crystal	space group	case	method	remark	result
Li₅TaO₅	C2/m, no. 12	Co_Li defect, 4i site at (0.29, 0, 0.15)	DD-RSH-CAM	further charges may be stable	(+4/+2) charge transition level above the VBM 0.30 eV; (+4/+2) charge transition level below the CBM 7.00 eV; (+2/+1) charge transition level above the VBM 2.65 eV; (+2/+1) charge transition level below the CBM 4.65 eV; (+1/−1) charge transition level above the VBM 6.40 eV; (+1/−1) charge transition level below the CBM 0.90 eV
SrO	-	Vac_O migration, rock-salt, q=+2	HSE06 hybrid DFT	not checked against measurements	barrier height for a single migration step of 3.65 Å (shortest jump length) 1.53 eV
LaSc₅Zn₄	P4/mmm, no. 123	neutral Vac_Zn defect, Wyckoff position 2g (0, 0, 0.41), Zn-rich limit	r2SCAN meta-GGA	-	unrelaxed formation energy E_f 1.78 eV
Ba₂MgAs₂	Cmc2₁, no. 36	Vac_As defect, 4a site (0, 0.44, 0.8), most favorable growth conditions for the defect	r²SCAN+rVV10 with HSE06 band edges	-	formation energy for E_F in the middle of the band gap 0.67 eV
B-Ta₂O₅	-	Tiᵢ defect	r²SCAN with HSE06 band edges	-	number of unpaired spins in charge state +4 0.00; number of unpaired spins in charge state +3 1
(10-10)-oriented La₃Al₄Ge₆ surface	P-3m1, no. 164	top layer half a layer of La, then Al₂Ge₃	r2SCAN meta-GGA	-	average surface stress (f_xx + f_yy)/2 (positive in tension) 0.9 N/m
Ca2Bi2Se5	P-3m1	Li on Ca's site	DD-RSH-CAM	-	(0/−1) charge transition level above the VBM 0.01 eV; (0/−1) charge transition level below the CBM 1.51 eV
(001)-oriented NaAgF₄ surface	I4/mcm, no. 140	top layer half a layer of Ag, then 2 F	r2SCAN meta-GGA	-	occupied surface-state energy relative to the VBM 0.19 eV; average surface stress (f_xx + f_yy)/2 (positive in tension) -1.1 N/m
half-Heusler MgNiBi	F-43m	(111) surface, ending in Bi over Ni and, on the other side, ending in Mg over Ni	r2SCAN meta-GGA	-	mean surface energy γ 0.90 J/m2; mean surface stress (f_xx + f_yy)/2 (tension positive) 0.0 N/m
NaBS2	R-3c	self-trapped electron	r2SCAN meta-GGA	-	trapping energy 0.13 eV; level depth from the CBM (E_CBM − E) 1.06 eV; structural distortion energy ΔE_dist 0.93 eV
ordered InAs₀.₂₅P₀.₇₅	P-43m, no. 215	Vac_As defect, Δμ at the growth limit of lowest defect ΔH_f	r²SCAN+rVV10 with HSE06 band edges	further charges may be stable	energy of formation for net charge +1 with the electron chemical potential at the VBM 1.50 eV; energy of formation for net charge 0 with the electron chemical potential at the VBM 2.31 eV; energy of formation for net charge -1 with the electron chemical potential at the VBM 3.05 eV; energy of formation for net charge -2 with the electron chemical potential at the VBM 4.73 eV
ordered Mg₀.₇₅Hg₀.₂₅S	P-43m, no. 215	Vac_Mg defect	r²SCAN with HSE06 band edges	further charges may be stable	number of unpaired spins in charge state +4 0.00; number of unpaired spins in charge state +2 0.00; number of unpaired spins in charge state 0 0.00; number of unpaired spins in charge state -1 1; number of unpaired spins in charge state -2 0.00
Ba2CaMoO6	Fm-3m	(110) surface, ending in 2 O over Ba2CaMoO2, from the bulk band edges	HSE06 hybrid DFT	-	E_vac − E_CBM 2.85 eV
Zn₀.₁₂₅Mg₀.₈₇₅GeO₃	R-3, no. 148	statistically disordered mixed crystal	HSE06 hybrid DFT	-	theoretical VBM–CBM gap 5.62 eV
K₃Al₂As₃	P2₁/m, no. 11	Vac_As defect, at (0.67, 0.25, 0.26) on a 2e lattice site	HSE06 hybrid DFT	further charges may be stable	(+2/+1) charge transition level above the VBM 0.04 eV; (+2/+1) charge transition level below the CBM 2.05 eV; (+1/−1) charge transition level above the VBM 1.65 eV; (+1/−1) charge transition level below the CBM 0.44 eV
(0001)-oriented DyIrIn surface	P-62m, no. 189	top layer Ir₂In₃, then Dy₃Ir	r2SCAN meta-GGA	-	workfunction 4.21 eV
(100)-oriented ErTiSi surface	P4/nmm, no. 129	top layer ErTiSi, then ErTiSi	r2SCAN meta-GGA	-	displacement of surface erbium atoms away from the middle of the slab -0.04 Å; displacement of surface titanium atoms away from the middle of the slab -0.08 Å; displacement of surface silicon atoms away from the middle of the slab -0.16 Å
(101)-oriented C₁₆H₂₀CoN₁₄S₂ surface	P-1, no. 2	top layer S, then H, half a layer of H₄N₂, 2 C, C₂HN and H	r²SCAN+rVV10	-	average surface stress (f_xx + f_yy)/2 (positive in tension) 0.0 N/m
(0001)-oriented Sr₃GaN₃ surface	P6₃/m, no. 176	top layer Sr₃GaN₃, then Sr₃GaN₃, from the bulk band edges	HSE06 hybrid DFT	-	valence band maximum below the vacuum level 3.98 eV
CaSc2O4	Fd-3m	interstitial Ca, in the growth that favours it most	r²SCAN with HSE06 band edges	further charges may be stable	formation energy for E_F in the middle of the band gap -1.22 eV
RbNdMo₂O₈	Pbcn, no. 60	Nb_Mo defect	r²SCAN with HSE06 band edges	further charges may be stable; 4f levels left out	(+1/−1) charge transition level above the VBM 1.51 eV; (+1/−1) charge transition level below the CBM 3.62 eV
MoTeO₆	R-3, no. 148	Nb_Mo defect	r²SCAN with HSE06 band edges	-	(+3/−1) charge transition level above the VBM 1.00 eV; (+3/−1) charge transition level below the CBM 1.87 eV
cubic Sc₂O₃	-	Hᵢ-Vac_Sc	r2SCAN meta-GGA	-	metastable (0/−1) charge transition level above the VBM 0.54 eV; metastable (−1/−2) charge transition level above the VBM 0.78 eV; metastable (−3/−4) charge transition level above the VBM 3.47 eV
CuAlTe₁.₇₉₂S₀.₂₀₈	I-42d, no. 122	statistically disordered mixed crystal	r²SCAN+rVV10	-	alloy mixing energy E_mix 19.2 meV/atom; Ω (regular solution model) 0.412 eV per shared site; density 5.21 g/cm3; unit-cell volume increase over the Vegard value -0.1 %
CuGaTeSe	Cc	Ga vacancy, in the growth that favours it most	r²SCAN+rVV10 with HSE06 band edges	further charges may be stable	energy of formation for net charge 0 with the electron chemical potential at the VBM 2.37 eV; energy of formation for net charge -1 with the electron chemical potential at the VBM 2.40 eV; energy of formation for net charge -2 with the electron chemical potential at the VBM 2.68 eV; energy of formation for net charge -3 with the electron chemical potential at the VBM 3.26 eV
(100)-oriented orthorhombic perovskite BaPuO₃ surface	-	top layer 2 O, then BaO, from the bulk band edges	r2SCAN meta-GGA	-	E_vac − E_CBM 3.05 eV
(10-10)-oriented MAX-phase Cr₂GaN surface	-	top layer Ga, then 2 Cr	r2SCAN meta-GGA	-	workfunction 4.15 eV
(0001)-oriented CaGa₂ surface	P6₃/mmc, no. 194	top layer Ga, then Ga and, on the other side, top layer Ca, then Ga	r2SCAN meta-GGA	-	mean surface energy γ 0.93 J/m2; mean surface stress (f_xx + f_yy)/2 (tension positive) 0.8 N/m
monoclinic HfO₂	-	Si_Hf-Mg_Hf	HSE06 hybrid DFT	the host may rearrange around Mg_Hf–Si_Hf(+1); a lower state of Mg_Hf–Si_Hf(+1) may be missing; the host may rearrange around Mg_Hf–Si_Hf(0)	(+1/0) charge transition level above the VBM 0.73 eV; (+1/0) charge transition level below the CBM 4.96 eV
BaBiSbO₆	P-31c, no. 163	Vac_Ba defect, atomic chemical potentials pinned by the products of host decomposition	r²SCAN with HSE06 band edges	-	energy of formation for net charge +1 with the electron chemical potential at the VBM 3.84 eV; energy of formation for net charge -2 with the electron chemical potential at the VBM 8.40 eV
Li3AlN2	Ia-3	N on Al's site	r²SCAN with HSE06 band edges	-	(+2/+1) charge transition level above the VBM 0.74 eV; (+2/+1) charge transition level below the CBM 3.41 eV; (+1/0) charge transition level above the VBM 0.98 eV; (+1/0) charge transition level below the CBM 3.17 eV; (0/−2) charge transition level above the VBM 2.28 eV; (0/−2) charge transition level below the CBM 1.87 eV
rutile SnO₂	P4₂/mnm, no. 136	N_O-F_O	PBE0	-	(+1/0) charge transition level above the VBM 2.28 eV